Simulation summary

Compound, Case, Method, Remark, "Log10 of the rate constant of crossing the barrier in s⁻¹ (from the adsorbed state, 100 °C)", "Log10 of the rate constant of crossing the barrier in s⁻¹ (from the adsorbed state, 200 °C)", "Log10 of the rate constant of crossing the barrier in s⁻¹ (from the adsorbed state, 300 °C)", "Log10 of the rate constant of crossing the barrier in s⁻¹ (from the adsorbed state, 400 °C)"
"dried amorphous SiO2, with strained, exposed Si and 1.4 free OH per nm²", "reaction O-H* + AlMe3 → O-AlMe2* + CH4 (first ligand exchange), 1.45 nm² supercell", transition-state theory on r2SCAN+rVV10, this method missed its lab check on barriers; one patch of a glass that a learned potential made, 8.1, 8.9, 9.5, 9.8